Computed values

r2SCAN+rVV10 gives the (100) surface of ThSb2 (P4/nmm) (10.9 Å film) (remark: doubtful: it includes the strain energy of another functional's geometry) a surface energy of 1.24 J/m².
r2SCAN meta-GGA gives monoclinic In3AsP2 (Cc) a formation energy of -0.38 eV per atom.
PET-OMAD-S (machine-learned potential) predicts that tetragonal SnPbSe2 (P4/mmm) has a bulk modulus of 47 GPa.
DFT (PBE) gives the (010) face of monoclinic MgSn2O3 (P21/m) (t_film = 6.0 Å) an electron affinity of 3.06 eV.
DFT (PBEsol) predicts that the (001) surface of CoNiSi4 (C2/m) (6.4 Å film) has a mean distance to the nearest neighbour of 2.282 Å, a distance between the film's outermost nuclei of 5.370 Å and a shortest distance between two atoms of 2.247 Å.
DFT (PBEsol) gives an Al atom occupying a Si lattice site (AlSi) in monoclinic ZnSiPAs (Cc) (1 out of 8) a theoretical widest gap near the Fermi level of 1.048 eV and a theoretical gap between filled and empty levels of 0.000 eV.
In experiments on Ta2O5 (phase not stated), the electron affinity is 3.2 eV. DFT (PBEsol) predicts that the (010) face of orthorhombic Ta2O5 (Cmmm) (t_film = 19.7 Å) has an electron affinity of 4.92 eV.
PBE+D3(BJ) predicts that a sheet of Hf3S5Se (R3) (2 layers) has an electron effective mass of 0.41 electron masses.
DFT (PBEsol) gives a Ti atom occupying a Nb lattice site (TiNb) (site 1 of 2) in orthorhombic TaNbO5 (Pmm2) (1 out of 4) (remark: doubtful: it includes the strain energy of another functional's geometry) a substitution energy of 1.01 eV.
PBEsol+D3(BJ) predicts that orthorhombic Bi2S2ICl (Pmn21) (remark: doubtful: it includes the strain energy of another functional's geometry) has an energy of mixing from BiSCl and BiSI in the Pnma structure of 7.012 meV/atom.
PET-OMAD-S (machine-learned potential) gives rhombohedral ordered InP0.5Sb0.5 (R3m) a formation energy of -0.09 eV per atom.
DFT (PBEsol) predicts that the (100) face of orthorhombic CrAs (t_film = 5.6 Å) (remark: doubtful: the cells may differ in a second way, such as a distortion that only some of them made, so their differences needn't come from the stated change) has a mean distance to the nearest neighbour of 2.393 Å, a distance between the film's outermost nuclei of 5.937 Å and a shortest distance between two atoms of 2.356 Å.
r2SCAN meta-GGA gives the (11-20) face of trigonal CoPdNi (P3m1) (t_film = 3.9 Å) a work function of 4.43 eV.
DFT (PBEsol) predicts that the (10-10) face of trigonal Cu2InGaO4 (P-3m1) (t_film = 13.6 Å) has an ionization energy of 5.05 eV.
r2SCAN meta-GGA predicts that a free-standing 2D crystal of Ta3Cl8 has a work function of 4.18 eV.
DFT (PBEsol) gives trigonal Si2SbAs3O14 (P3) a volume of 13.6 Å³ per atom.
PBE+D3(BJ) predicts that tetragonal ordered Zn0.25Cd0.75Se (I-42m) has a volume of 23.4 Å³ per atom.
DFT (PBEsol) predicts that a neutral Ge vacancy (next to 1 Ge and 3 Si) in SiGe (P3m1) (32-atom cell, Ge-rich) has a formation energy of 2.87 eV.
DFT (PBE) gives rutile VO2 (biaxially strained by +2.4% in the (001) plane) a density of states within about 0.4 eV of the Fermi level of 0.547 states/eV per atom, a spin polarisation near the Fermi level of 81.78 % and a largest spin moment on one atom of 1.052 μB.
EAM (force field) gives orthorhombic FePtNi (Imm2) a bulk modulus of 193 GPa.
PET-OMat-S (machine-learned potential) predicts that tetragonal Mn2CuAuIn8 (P422) (remark: not the ground state) has a bulk modulus of 71 GPa.
PET-MAD-S 1.6 (machine-learned potential) gives InGa2Sb3 (I-4m2) (remark: without LO-TO splitting) a highest zone-center phonon of 212 cm⁻¹.
r2SCAN meta-GGA gives the (11-20) face of trigonal GaAlNAs (P3m1) (t_film = 3.6 Å) (remark: doubtful: it includes the strain energy of another functional's geometry) a surface energy of 0.19 J/m².
DFT-LDA gives neutral Ga on the As site (GaAs) (next to 3 Ga and 1 In) in trigonal In2GaPAs2 (P3m1) (supercell size: 24 atoms, reference: pure elements) (remark: doubtful: it includes the strain energy of another functional's geometry) a formation energy of 1.52 eV.